reaction Co(acac)2* → Co(acac)* + acac* on Si-terminated CoSi2(111) precovered with 2.7 acac per nm², 1.49 nm² cell, acac: acetylacetonate by RPBE//rev-vdW-DF2 (remark: the barrier may be far too high, as the path may not begin at the reactant's lowest pose; the layer rearranges into a higher form than its reference, and a lower one may exist; the search may have missed a lower arrangement of the layer; it binds differently on the clean surface) -> coverage-induced shift of the transition-state energy from its clean-surface value, both relative to the gas phase 3.21 eV
Ru(0001)-(2×2) with 0.25 ML of O in hcp sites, C atom (bonded to 3 H and C; C-C 1.52 Å) of intact adsorbed ZnEt2, 0.57 nm⁻² coverage by RPBE ΔSCF on r2SCAN+rVV10 geometries (remark: not checked against measurements; at best metastable, as a reacted form is lower) -> C 1s core-level shift vs. C bonded to 3 H and C in gaseous DEZ (adsorbate-free surface work function added) -1.40 eV
α-Al₂O₃(11̄02) after hydroxylation, with 4.1 OH/nm² in terminal and 4.1 OH/nm² in bridging positions, surface O atom (bonded to 2 H and Al; accepting an H bond from O, donating an H bond to O; 0.2 Å above the adsorbate-free surface's top heavy atom) beside reacted HBr (split into Br (on Al) and H (on O)), 0.82 nm⁻² coverage by r2SCAN+rVV10 (remark: other products may be lower) -> smallest bond length d(O–H) 0.97 angstrom, largest bonded O–H distance 1.04 angstrom, internuclear distance of the oxygen-aluminum bond 1.92 angstrom, H···A contact length of the donated hydrogen bond (A = O) 1.50 angstrom, d(H···A) of the H-bond accepted from O 2.30 angstrom
second transition state in the aqueous cleavage of the Si-O bond of Si(SiH3)3-OH (a cluster model of silicon) by water, 3 further explicit waters, in pure water, associative path; at this point: Si-O breaks and 2 H transfers by ωB97M-V/SMD//B3LYP-D4 -> Si(central)–O(leaving) Wiberg index 0.45, IAO partial charge of the central Si 0.76 e, partial charge on the leaving oxygen from intrinsic atomic orbital analysis -0.88 e
gas-phase ion-pair formation e⁻ + SbMe2(NEt2) → SbMe2⁻ + NEt2⁺ (rearranged) + e⁻ by r2SCAN-D4//ωB97X-D3(BJ) (remark: not checked against measurements) -> E_th (thermochemical, 0 K) 6.42 eV
intergranular diffusion of Mg in fcc Rh along the (321)[1̄11] symmetric tilt CSL boundary (Σ7) by RPBE (remark: the same calculation in r2SCAN missed its lab check) -> [1̄11] diffusion activation energy, migration plus any defect formation 1.62 eV, [14̄5] diffusion activation energy, migration plus any defect formation 1.91 eV, minimum activation energy over directions, referenced to bulk diffusion -1.70 eV, lowest grain-boundary diffusion activation energy relative to bulk, including the segregation energy -1.88 eV
TaC (Fm3̄m), diffusion of interstitial Ar, Ar_C at rest (C ejected), p(Ar) = 1 bar, infinite dilution, compound formation suppressed by r2SCAN+rVV10 + harmonic transition-state theory on rescaled r2SCAN geometries and vibrations (remark: not checked against measurements; the small cell strains the interstitial, raising its energy; the small cell strains the saddle, raising its energy; a lower path may have been missed) -> log10 permeability in atoms/(m·s) at 100 °C -223.0, log10 permeability in atoms/(m·s) at 400 °C -116.9, log10 permeability in atoms/(m·s) at 800 °C -67.6
fluorinated bixbyite Y2O3(111), with 3.1 bridging F per nm², recoil ejection of O from the surface, kick along the outward normal to the O atom, which has 4 O-Y bonds to the surface and lies 1.78 Å below the highest atom, 1.94 nm² cell at 0 K, one trajectory after a recoil of 12.23 eV by r2SCAN molecular dynamics -> local magnetic moment in the atomic spheres of the O at 40.02 fs 0.94 μB, local magnetic moment in the atomic spheres of the O at 49.1 fs 1.01 μB, local magnetic moment in the atomic spheres of the O at 59.05 fs 1.09 μB, local magnetic moment in the atomic spheres of the O at 69.78 fs 1.16 μB